Computed values

bare tetragonal SrTiO3(001), TiO2-ended, ordered monolayer of the alcohol C10H5F17O (R-OH → RO* + H*, R = 1H,1H,2H,2H-perfluorodecyl, H* on a surface anion), coverage 2.2 molecules nm⁻², 2 per surface cell / rev-vdW-DF2 (remark: not checked against measurements) / reaction energy per molecule (from the uncoated surface and the gas, negative if favourable): -2.10 eV / reaction energy per area (from the uncoated surface and the gas, negative if favourable): -4.6 eV/nm²
Ru(dmbd)(CO)3* → Ru(CH3C(CH2)C(CH2)CH2)(CO)3* + H* on Ru(10-15) with 5.9 NH nm⁻² preadsorbed, 1.69 nm² cell, dmbd: 2,3-dimethylbutadiene / RPBE//rev-vdW-DF2 (remark: the barrier may be far too high, as the path may not begin at the reactant's lowest pose; the layer rearranges into a higher form than its reference, and a lower one may exist; the search may have missed a lower arrangement of the layer; the clean surface was searched harder than the layer; further bonds break past the saddle) / energy of the transition state less that on the clean surface, both relative to the gas: 1.49 eV
β-Si3N4(0001) with 6.0 Si-H and 6.0 NH per nm², etch step (*N)2(*NH)SiH + HF(g) + NH3(g) → (*N)2SiHF···*NH2 + NH3(g) (HF adding across the Si-N back bond (to *NH), with NH3 as the proton's relay), 1.50 nm² cell / transition-state theory on r²SCAN+rVV10 (remark: this method missed its lab check on barriers; the products lie above the transition state) / log10 of the rate constant of crossing the barrier in s⁻¹ (from the adsorbed state, 25 °C): -6.7 / log10 of the rate constant of crossing the barrier in s⁻¹ (from the adsorbed state, 250 °C): 0.9 / log10 of the rate constant of crossing the barrier in s⁻¹ (from the adsorbed state, 600 °C): 4.9
surface reaction CH3N(CH3)CH2CHN(CH3)CH3(a) → CH3N(CH3)CHCH2(a) + N(CH3)2(a) on NiSi(010) terminated by both Ni and Si atoms (cell with b < a < c) / rev-vdW-DF2 (remark: not checked against measurements) / reaction energy (each species adsorbed separately): -0.84 eV
hydroxylated monoclinic ZrO2(001), with 7.5 bridging OH per nm², C atom (in C7H12HfNO; bonded to 3 H and N; one of 2 alike) of the adsorbed product of the step O-Hf(C5H5)(NMe2)2* + H2O → O-Hf(C5H5)(NMe2)(OH)* + HNMe2 (earlier: HfCp(NMe2)3 binds at O-H and loses NMe2 as HNMe2), coverage 0.93 per nm² / r²SCAN ΔSCF on r²SCAN+rVV10 geometries (remark: not checked against measurements; the product may have lower forms) / core-level C 1s binding-energy shift (relative to C bonded to 3 H and N in gaseous HfCp(NMe2)3): -0.48 eV / initial-state part of the C 1s shift (relative to C bonded to 3 H and N in gaseous HfCp(NMe2)3): 0.42 eV / final-state (screening) part of the C 1s shift (relative to C bonded to 3 H and N in gaseous HfCp(NMe2)3): -0.90 eV
amorphous In-Ga-Zn oxide (In:Ga:Zn = 3:2:1), H atom (neighbours Ga at 1.57 Å (which has 3 O), Zn at 1.77 Å (4 O); nearest O at 2.52 and 2.57 Å) at an O vacancy holding one H (charge -1; as H on metal; the missing O was bonded to 1 In, 1 Ga and 2 Zn; nearest metals Ga at 1.8 Å, Zn at 2.1 Å, In at 2.4 Å, Zn at 2.7 Å and Ga at 3.2 Å) / LAK on r²SCAN geometries (remark: such values missed their lab check, which had only other elements; a learned potential made the glass; it may ionize in a larger cell; metals trap two of the electrons, and in HSE06 such forms are almost never as stable as charge +1) / quadrupole coupling C_Q of ²H: 0.106 MHz / field-gradient asymmetry η: 0.03
rutile SnO2 (P42/mnm), point defect Au_Sn, charge 0, spin 1/2, about C2h symmetry, nucleus: Sn with 6 O at 2.01 to 2.07 Å, 3.22 Å from the atom with the most spin, mean of 2 alike / DFT-HSE06 (remark: the isotropic part lacks core polarization) / isotropic ¹¹⁹Sn hyperfine coupling a: 143 MHz / axial ¹¹⁹Sn hyperfine coupling b (A∥ = a + 2b): -6.20 MHz
bare Ta(110), Si atom (in SiH; bonded to H, and to 4 Ta of the surface) of reacted SiH2Cl2 (split into SiH (on Ta), H (on Ta) and 2 × Cl (on Ta)), coverage 0.81 per nm² / PBEsol ΔSCF on r²SCAN+rVV10 geometries (remark: its lab check passed, but had no case like this; other products may be lower) / core-level Si 2p3/2 binding energy (from the Fermi level, calibrated to one measured line): 98.40 eV